the gas-phase dissociative ionization e⁻ + TaCl4I → TaCl3I⁺ + Cl + 2 e⁻
functional: ωB97M-V//ωB97X-D3(BJ)
remark: not checked against measurements
minimum energy thermochemically required for the reaction at 0 K: 10.61 eV

reaction GaO(OH)(g) + e⁻ → GaO(g) + OH⁻(g)
functional: CCSD(T)//ωB97X-D3(BJ)
remark: not checked against measurements
minimum energy thermochemically required for the reaction at 0 K: 2.07 eV

CBr2I⁺ formation from gas-phase CBr2I2 (e⁻ + CBr2I2 → CBr2I⁺ + I + 2e⁻)
functional: CCSD(T)//ωB97X-D3(BJ)
minimum energy thermochemically required for the reaction at 0 K: 9.30 eV

gas-phase DEA channel AlH(NH2)2 + e⁻ → AlH(NH2)⁻ + NH2
functional: r2SCAN-D4//ωB97X-D3(BJ)
remark: not checked against measurements
minimum energy thermochemically required for the reaction at 0 K: 3.54 eV

reaction ZrOCl2(g) + e⁻ → ZrOCl⁻(g) + Cl(g)
functional: ωB97M-V//ωB97X-D3(BJ)
remark: not checked against measurements; spin-contaminated
minimum energy thermochemically required for the reaction at 0 K: 3.57 eV

reaction BCl2Br(g) + e⁻ → BClBr⁻(g) + Cl(g)
functional: ωB97M-V//ωB97X-D3(BJ)
remark: not checked against measurements
minimum energy thermochemically required for the reaction at 0 K: 3.57 eV

reaction WOI2(g) + e⁻ → WOI⁻(g) + I(g)
functional: r2SCAN-D4//ωB97X-D3(BJ)
remark: not checked against measurements; a ground state's spin is unsure
minimum energy thermochemically required for the reaction at 0 K: 1.85 eV

gas-phase EI fragmentation pathway Ru(CO)(PH3) + e⁻ → [Ru(CO)]⁺ + PH3 + 2e⁻
functional: ωB97M-V//ωB97X-D3(BJ)
remark: not checked against measurements; a ground state's spin is unsure
minimum energy thermochemically required for the reaction at 0 K: 8.62 eV